Calculated properties

compound, space group, method, result
LaMn4Si2, Cmmm, r2SCAN meta-GGA, (ρλ)_max (worst transport axis) 23.0 ×10⁻¹⁶ Ω m²
Zn2InGa8, Cm, r2SCAN meta-GGA, DOS at the Fermi level 0.30 per eV per atom
SrPt2Au10, #69, r2SCAN meta-GGA, average imaginary part of the interband relative permittivity (800–2500 nm) 33
Ca6Ir7Al16, #225, r2SCAN meta-GGA, DOS at the Fermi level (SOC included) 0.36 per eV per atom; E_coh (SOC) 4.77 eV per atom
Ti2Nb4Ge3C3, #15, r2SCAN meta-GGA, number of electrons in occupied 3d states per Ti atom 2.9; occupied Ti 3d band center relative to the Fermi level -2.74 eV; number of electrons in occupied 4d states per Nb atom 4.1; occupied Nb 4d band center relative to the Fermi level -3.35 eV; number of electrons in occupied 4s states per Ge atom 1.4; occupied Ge 4s band center relative to the Fermi level -8.96 eV
Ba2Sn3Ge2, C2/m, r2SCAN meta-GGA, (ρλ)_max (worst transport axis) 105 ×10⁻¹⁶ Ω m²
La5Ru2Pd, #140, r2SCAN meta-GGA, wavelength of the dip in reflectivity 410 nm; dip reflectance 53 %
USe2O7, #2, r2SCAN+rVV10, V/N 17 Å³ per atom